Task: estimate the GAM result for the Au5Cu4Ga2(100) surface (C2/m, monoclinic) (film 12.8 angstroms in thickness).
Answer: density of states within about 0.2 eV of the Fermi level 0.329 states/eV per atom

Q: What does DFT-HSE06 give for Sc4O5 (I4/m, tetragonal)?
A: The density of states within about 0.2 eV of the Fermi level is 0.255 states/eV per atom.

Task: estimate the DFT-r2SCAN result for the (101) surface of Ta3Nb2Au (P4/mmm) (12.6 Å film).
Answer: density of states within about 0.2 eV of the Fermi level 0.923 states/eV per atom

Q: What does OFR2 give for the AuCu4(110) surface (I4/mmm, tetragonal) (film 3.8 angstroms in thickness)?
A: The density of states within about 0.2 eV of the Fermi level is 0.370 states/eV per atom.